DFT results

At the PBEsol level, Cr8Ru in I4/mmm (remark: without LO-TO splitting) shows a highest Γ-point phonon frequency of 356 cm⁻¹.
At the optB88-vdW level, a (0001) film of VCo3 (t ≈ 14 Å, outermost Co atoms replaced with Fe) (remark: doubtful) shows a magnetization M of 0.42 μ_B/atom.
At the PBEsol level, Br substituting for I in a sheet of CdI2 (1 in 24) shows an E_vac − E_CBM of 3.85 eV.
According to SevenNet-l3i5 (machine-learned potential), AcLaTl2Te2Se2 in P2/m has a K_0 of 26 GPa.
According to TPSS, a neutral Ga vacancy (site 3 of 5) in InGa5P4As2 in Pm (24-atom cell, from the pure elements) (remark: doubtful: it includes the strain energy of another functional's geometry) has an E_form of 2.61 eV.
At the MACE-MPA-0 (machine-learned potential) level, the (010) surface of Al2O3 in C2/c (11.5 Å film) shows a surface formation energy of 1.51 J/m². In the lab, Al2O3 (phase not stated) shows a mean surface energy of 0.905 J/m² (polycrystal).
According to HSE06, a (010)-oriented surface of zinc oxide (ZnO) in Pbca (9.6 Å thin film) has an E_vac − E_CBM of 3.95 eV. When ZnO (P63mc) is measured, the electron affinity is 4.5 eV.
According to PBEsol, HfNb2TiO8 in Cmm2 has a polycrystalline longitudinal elastic wave velocity v_l of 7.229 km s⁻¹, a polycrystalline transverse sound velocity of 3.689 km s⁻¹ and a Debye temperature from elastic constants of 543.5 K.
At the r²SCAN+D3(BJ)-ATM level, TiPd3Zn2(101) in P4/mmm (11.0 Å thin film) shows a magnetization M of 0.17 μ_B/atom.
At the LDA level, Ni-site Sn in ZrNi2Si2 in I4/mmm (1 out of 10) shows an electronic density of states near the Fermi level (within about 0.4 eV) of 0.458 states/eV per atom.
At the r²SCAN level, NbCoCuIn(110) in F-43m (6.5 Å thin film) shows a mean distance to the closest neighbouring atom of 2.549 Å, an extent of the slab's atomic coordinates along the surface normal of 4.828 Å and a smallest interatomic separation of 2.460 Å.
According to r²SCAN, AgGa2Se4 in I-4 (remark: doubtful: it relaxed to a cell whose proportions differ from the given one's by over 8%) has an electronic density of states near the Fermi level (within about 0.4 eV) of 0.600 states/eV per atom.
According to DD-RSH-CAM, delafossite YCuO2 in R-3m has a calculated width of the largest electronic gap close to E_F of 5.096 eV and a calculated HOMO-LUMO gap of 5.096 eV. As measured, YCuO2 (phase not stated) has an optical gap of 3.5 eV.
According to HSE06, YSc3Sb3Te in Amm2 has a calculated energy band gap of 0.00 eV.
According to LDA, Cu-site Ca in Cu2Al3 in P-3m1 (1 out of 12) (remark: doubtful: it includes the strain energy of another functional's geometry) has a substitution energy of 1.41 eV.
According to HSE06, Ta2Ti3C5(010) in Immm (6.5 Å thin film) has a calculated energy band gap of 0.00 eV.
At the PBEsol level, Y2GeAs(001) in Cmcm (4.0 Å thin film) shows an electronic density of states near the Fermi level (within about 0.2 eV) of 0.477 states/eV per atom.
According to PBEsol, a (11-20) film of BaAuGa2 (about 9 Å thick, orientation given in the ordered crystal's axes, with aluminum in place of the outermost gallium) has a mean distance to the closest neighbouring atom of 2.788 Å, a vertical distance between the top and bottom atoms of 7.035 Å and a first-neighbor distance from a substitutional site to the film's host atoms of 2.582 Å.
At the BLYP level, the (101) surface of MgV2Ir3 in P4/mmm (8.2 Å film) shows an electron work function of 3.58 eV.
According to PBEsol, Mg3Sc4Al(110) in P4/mmm (4.9 Å thin film) (remark: doubtful) has an electronic density of states near the Fermi level (within about 0.2 eV) of 1.454 states/eV per atom.
At the HSE06 level, Ga-site Ge in PbGaBO4 in Pnma (1 out of 4) shows a calculated width of the largest electronic gap close to E_F of 3.106 eV and a calculated HOMO-LUMO gap of 0.000 eV.
At the SCAN level, In5GaTeSe5 in Cm shows a harmonic mean of the directional hole effective masses of 0.229 m_0.
At the r²SCAN+SOC level, YZrN2 in R-3m (remark: doubtful: it includes the strain energy of another functional's geometry) shows a formation enthalpy of -1.99 eV atom⁻¹.
According to PBEsol+DMFT, HfPd2In in P4/mmm has a largest long-lived d-shell local moment in the paramagnetic state of 0.019 μ_B, a max. d-shell μ_inst of 0.776 μ_B and a quasiparticle mass renormalisation of 1.011.
According to r²SCAN+SOC, La-site Ca (next to 4 Pd and 8 Si) in La2PdSi3 in Fmmm (1 out of 8) has an electronic density of states near the Fermi level (within about 0.4 eV) of 0.398 states/eV per atom.
At the PET-MAD-S 1.6 (machine-learned potential) level, Cd6S5Te(100) in C2 (12.6 Å thin film) shows a surface formation energy of 0.45 J/m².
At the HSE06 level, a neutral Hf-site vacancy (6-fold site) in Hf4SiN3 in P6_3/mmc (48 atoms per supercell) (remark: doubtful) shows an electronic density of states near the Fermi level (within about 0.4 eV) of 0.214 states/eV per atom.
According to HISS, WIrRh(010) in P2_1/m (8.7 Å thin film) has an electronic density of states near the Fermi level (within about 0.2 eV) of 0.612 states/eV per atom.
According to PBEsol+U, U2SiGeO8 in I-4 has a largest local magnetic moment (spin contribution) of 2.056 μ_B.
According to PBEsol, the (100) surface of In2AlPAs2 in I-4m2 (8.3 Å film) has a valence band maximum below the vacuum level of 5.13 eV.
At the LAK level, the (100) surface of SnS in I4/m (11.1 Å film) shows a calculated E_g (direct) of 1.885 eV. In experiments on bulk SnS (orthorhombic, Pnma), the smallest direct gap is 1.3 eV (bulk).
According to PBEsol, RuAl12 in Im-3 has a volume per atom of 16.0 Å³ per atom.